compound; symmetry; system; functional; remark; result
hydroxylated α-cristobalite SiO2(101) (single silanols, 4.9 OH/nm²); -; band of the antisymmetric Si-O stretch of O bonded to two Si (one mode per cell) at the reacting site after the step O-SiMe3* + SiCl4 → O-SiCl3* + SiMe3Cl (earlier: SiMe3(NMe2) binds at O-H and loses NMe2 as HNMe2), 1.6 nm² supercell; r²SCAN+rVV10; "such values missed their lab check in r2SCAN+rVV10; the product may have lower forms"; "harmonic vibrational frequency 1137 cm^-1; harmonic frequency with H replaced by D 1137 cm^-1"
a shorted capacitor of polar (Pca21) Hf0.5Zr0.5O2 (001) between Ni(001) electrodes; -; 4 cation planes thick, ordered alloy, fcc Ni strained to fit the film, abrupt single-domain model, polarization counted from cubic fluorite, at the interface that the polarization points away from; r²SCAN+rVV10; not checked against measurements; "areal number density of film O to electrode Ni contacts 15.1 per nm²; length of the shortest contact between oxygen in the film and nickel in the electrode 1.87 Å; average O(film)–Ni(electrode) bond length 1.96 Å; areal number density of film Hf to electrode Ni contacts 9.5 per nm²; length of the shortest contact between hafnium in the film and nickel in the electrode 2.76 Å; average Hf(film)–Ni(electrode) bond length 3.16 Å"
hexagonal gallium(III) nitride; -; Li-Mg pair (Li_Ga–Mg_Ga), net magnetization 2 μB (q = -1), 1 μB (q = -2); HISS; "the pair isn't bound at some charges; such values missed their lab check"; "vertical optical emission energy, conduction band to defect, charge -1 before capture 1.75 eV; E_abs for electron photoemission to the conduction band from q = -2 (vertical) 3.44 eV; vertical photoluminescence energy for hole capture at charge -2 0.62 eV; vertical photoionization energy for hole emission from charge state -1 2.31 eV"
silicon carbide; P63mc, no. 186; wurtzite phase, under uniaxial tensile stress in the [10-10] direction; DFT (r2SCAN); -; "E_strain at tensile strain ε = 15% 298.3 meV atom⁻¹; E_strain at tensile strain ε = 17.5% 384.7 meV atom⁻¹; E_strain at tensile strain ε = 20% 471.1 meV atom⁻¹"
titanium disilicide; Cmcm, no. 63; Bi-on-Ti substitution (Bi_Ti); optB86b-vdW on r²SCAN geometries; not checked against measurements; Bi impurity formation energy, referenced to bulk Bi and bulk Ti 6.93 eV
zinc-blende ZnSe; F-43m; P on Se's site, net spin 0 μB at charge +1 and 1 μB at charge 0; HSE06 + one-dimensional multiphonon theory; "one vibration describes it poorly; other routes probably dominate; such values missed their lab check badly, and real capture can be far faster"; "electron capture cross section by direct multiphonon emission at 300 K for the defect in charge state +1 6.3e-18 cm²; electron capture cross section by direct multiphonon emission at 150 K for the defect in charge state +1 5.2e-18 cm²; electron capture cross section by direct multiphonon emission at 450 K for the defect in charge state +1 5.6e-18 cm²; electron trapping coefficient at 300 K via direct multiphonon emission, trap charge state +1 prior to capture 2e-10 cm³/s; activation energy of the electron capture cross-section near 300 K, charge state +1 0.00 eV"
diamond cubic Si; Fd-3m; Pt on Si's site next to S on Si's site, in its lowest form at each charge; hybrid DFT (HSE06); -; "ΔE_f (q = +2, E_F = E_VBM) at a hydrostatic volume change ΔV/V_0 = -1.5% -34 meV; ΔE_f (q = +2, E_F = E_VBM) at a hydrostatic volume change ΔV/V_0 = +1.5% 31 meV; change in defect formation energy at -2% biaxial strain in the (001) plane, most favorable orientation, charge state +2, Fermi level at the VBM 74 meV; change in defect formation energy at +2% biaxial strain in the (001) plane, most favorable orientation, charge state +2, Fermi level at the VBM 340 meV; change in defect formation energy at -1% strain under uniaxial stress along [110] for charge state +2, most favorable orientation, Fermi level at the VBM 65 meV; change in defect formation energy at +1% strain under uniaxial stress along [110] for charge state +2, most favorable orientation, Fermi level at the VBM 21 meV"
hafnia; -; primary O recoil, baddeleyite-type P2_1/c (a < b < c, β = 99°), 4-fold coordinated by Hf, 192 atoms, T = 0 K, PKA direction [-0.2 -0.29 -1], 33° from the direction toward a bonded neighbour, passing 0.9 Å from the O atom 2.5 Å ahead; r²SCAN molecular dynamics; this method missed its lab check in oxides; "minimum recoil energy to leave any persistent lattice defect 41.0 eV; threshold displacement energy for Frenkel pair formation (not necessarily involving the struck atom) 41.0 eV"
Cu; Fm-3m; Ni-H pair (Ni on Cu's site and interstitial H), 108-site supercell, 3.14 Å apart, sharing 3 host neighbours, H beside 6 Cu; DFT (r2SCAN); -; "excess relaxation volume of the pair over the two separated defects combined 0.0 Å3; largest displacement among the host lattice atoms 0.04 Å; Bader charge on Ni -0.07 e; nearest Ni–Cu separation 2.50 Å; Ni off-site displacement 0.03 Å; Bader charge on H -0.28 e"
O abstraction from HCOOH* forming CHOH* and O* on Ru(0001) functionalized with 2.5 acac per nm²; -; 1.59 nm² cell, acac: acetylacetonate; RPBE//rev-vdW-DF2; the reactant is unbound in this method, so this means little; activation energy from the adsorbed reactant 0.53 eV
the reaction SiH2Cl2* → SiH2Cl* + Cl* on Si-terminated tetragonal WSi2(112) precovered with 14.5 Si per nm²; -; 1.24 nm² cell; r²SCAN+rVV10//rev-vdW-DF2; "the same calculation in rev-vdW-DF2 missed its lab check on clean surfaces' barriers; the surface itself rearranges; the layer rearranges into a lower form than its reference; an adsorbed state may be short-lived; the search may have missed a lower arrangement of the layer"; activation energy from the adsorbed reactant 0.58 eV
the reaction Al(CH3CH(CH2)CH3)3* → Al(CH3CH(CH2)CH3)2* + CH3CH(CH2)CH3* on Al-terminated RuAl(100) precovered with 2.5 (Cp) per nm²; -; 1.61 nm² cell; rev-vdW-DF2; this method missed its lab check on clean surfaces' barriers; "activation energy from the adsorbed reactant 0.77 eV; apparent activation energy relative to the gas-phase reactant -0.16 eV"
amorphous 2:1:3 indium-gallium-zinc oxide; -; "O atom (bonded to 1 In and 4 Zn; to 4 Zn without the defect; 3.24 Å from the defect) at interstitial H (charge +1; as a hydroxyl; nearest metals Zn at 2.4 Å, Zn at 2.5 Å, In at 2.5 Å, Ga at 2.7 Å and In at 2.7 Å)"; DFT (r2SCAN); "such values missed their lab check; a learned potential made the glass; includes a lasting rearrangement of the glass; the sign means little, as η is near 1"; "¹⁷O quadrupolar coupling constant C_Q 2.71 MHz; quadrupolar asymmetry parameter η_Q 0.97"
MgAl2O4 spinel; Fd-3m; Sc on Al's site, with the pure elements as reservoirs; rev-vdW-DF2 with HSE06 band edges; not checked against measurements; "midgap formation energy -0.47 eV; equilibrium charge state for a mid-gap Fermi level 0.00 e"
copper dialuminide; I4/mcm, no. 140; Re-on-Al substitution (Re_Al), chemical potentials bounded by the elemental phases or spontaneous vacancy formation, competing compounds not considered; RPBE on r²SCAN geometries; not checked against measurements; "solution energy of Re under Cu-rich conditions, relative to bulk Re 0.96 eV; solution energy of Re under Al-rich conditions, relative to bulk Re 1.18 eV"
single layer of WSe2; -; one impact of a neutral 25 eV Xe atom, at normal incidence onto a 0 K slab, trajectory passing 0.51 Å from Se at the top and 1.48 Å from W 1.7 Å lower, depths measured from the host's highest atom, positive downward, negative above; r²SCAN molecular dynamics; one trajectory, not a mean; "distance between the projectile and the closest atom at time 1.3 fs 4.25 Å; distance between the projectile and the closest atom at time 11.6 fs 3.64 Å; distance between the projectile and the closest atom at time 22.3 fs 3.00 Å; distance between the projectile and the closest atom at time 33.4 fs 2.40 Å; distance between the projectile and the closest atom at time 46.1 fs 2.00 Å; distance between the projectile and the closest atom at time 49.3 fs 2.00 Å"